Simulation summary

HSE06 run on KAuSe2 (space group P2/m) finished: theoretical band gap = 0.54 eV
r2SCAN run on HfCo6BP3 (space group #187) finished: magnetic moment = 0.25 μB per atom
r2SCAN run on NpPd2Si2 (space group #139) finished: largest atomic moment = 3.72 μB, magnetisation = 0.00 T, size of the spin polarisation at Fermi level = 0.0 %, lead of parallel spins over the best other order = -28 meV per magnetic atom
r2SCAN run on Ti2NbO3 (space group #189) finished: volume = 10.7 Å³ per atom